{"formula": "cubic TaPdCu₄", "sg": "F4̄3m", "xc": "EAM (force field)", "min. optical phonon freq. at Γ (imag. as negative) [1/cm]": 53.79}
{"formula": "trigonal ZrMn₂O₆", "sg": "P3̄1m", "case": "external pressure of 7.5 GPa", "xc": "DFT (PBEsol)", "remark": "not the ground state", "min. optical phonon freq. at Γ (imag. as negative) [1/cm]": 202.1}